{"formula": "CsCl-type LuAu", "xc": "GGA-PBE", "density of states within about 0.2 eV of the Fermi energy [states/eV per atom]": 0.493, "⟨v_F⟩ [10⁵ m/s]": 7.050}
{"formula": "SnSi3", "sg": "Pmn21", "case": "neutral Si vacancy (next to 4 Si), 32-atom cell", "xc": "GGA-PBEsol", "computed energy gap between occupied and unoccupied states [eV]": 0.000}